First-principles data

a bilayer of GaSe-type GaInS2 (S-Ga-In-S from the bottom) sliding from AbbA BaaB to AbbA CbbC stacking (stacking sequence read from the bottom up, capital letters denote anions) was studied in optB86b-vdW (remark: not checked against measurements), where its fixed lattice constant (a = a_monolayer) equals 3.724 Å, its electrostatic potential step change (top − bottom, in vacuum) equals -3.5 mV, its switchable 2D polarisation (half the magnitude of the change in vertical dipole per unit area) equals 0.016 pC/m and its peak interlayer shear stress (out of AbbA CbbC stacking) equals 320 MPa.
an antiparallel bilayer of WGe2N4 sliding from AbBcBbA BaAcAaB to AbBcBbA CbBaBbC stacking (stacking sequence read from the bottom up, capital letters denote anions) was studied in optB86b-vdW (remark: not checked against measurements), where its fixed lattice constant (a = a_monolayer) equals 3.009 Å and its peak interlayer shear stress (out of AbBcBbA BaAcAaB stacking) equals 1130 MPa.
Within r2SCAN+rVV10, a 6-layer stack of BN in Ab Bc Ca Bc Ca Bc stacking (stacking sequence read from the bottom up, capital letters denote anions) is found to have a fixed lattice constant (a = a_monolayer) of 2.498 Å, a potential step (top vacuum minus bottom vacuum) of 123.6 mV and a 2D sheet polarization normal to the plane (positive toward the top) of 1.094 pC/m.
Within LDA, an antiparallel bilayer of GaSe-type AlS on GaS sliding from AbbA BaaB to AbbA CbbC stacking (stacking written from the bottom layer up, anion sites capitalized, lattice mismatch fully accommodated by strain) (remark: not checked against measurements) is found to have an a of 3.523 Å, an electrostatic potential step change (top − bottom, in vacuum) of 33.0 mV, a switchable 2D polarisation (half the magnitude of the change in vertical dipole per unit area) of 0.146 pC/m, a ΔEs per unit cell, starting from AbbA BaaB stacking of 13.77 meV per unit cell, a sliding barrier per area (out of AbbA BaaB stacking) of 1.281 meV/Å² and an Eb,slide out of AbbA CbbC stacking of 9.23 meV per unit cell.
Within optB86b-vdW, a bilayer of PtSSe (Se-Pt-S from the bottom) on HfS2 sliding from AbC AbC to AbC BcA stacking (sites lettered from the bottom, anions in capitals, strained to a common lattice) (remark: not checked against measurements) is found to have an a of 3.619 Å, an electrostatic potential step change (top − bottom, in vacuum) of 40.1 mV and a switchable 2D polarisation (half the magnitude of the change in vertical dipole per unit area) of 0.177 pC/m.
a bilayer of SnSSe (S-Sn-Se from the bottom) on GaSe sliding from AbbA BcA to AbbA CaB stacking (stacking written from the bottom layer up, anion sites capitalized, lattice mismatch fully accommodated by strain) was studied in optB86b-vdW (remark: not checked against measurements), where its a equals 3.762 Å, its electrostatic potential step change (top − bottom, in vacuum) equals 101.1 mV and its switchable 2D polarisation (half the magnitude of the change in vertical dipole per unit area) equals 0.448 pC/m.